Computed values

Within SCAN, ordered InP0.6Sb0.4 (I-4m2, tetragonal) is found to have an energy of formation of -0.22 eV per atom.